Computed values

compound & case & method & remark & ¹⁷O quadrupole coupling constant (C_Q) [MHz] & EFG tensor asymmetry \\
\hline
amorphous InGaZnO$_{4}$ cooled from the melt at 270 K/ps & O atom (bonded to 1 In, 1 Ga and 1 Zn; 3.79 Å from the defect) at interstitial H (charge +1; as a hydroxyl; nearest metals Ga at 2.3 Å, Ga at 2.7 Å, Zn at 2.7 Å, In at 2.8 Å and Zn at 3.0 Å) & DFT (r2SCAN) & such values missed their lab check; a learned potential made the glass & 3.91 & 0.69 \\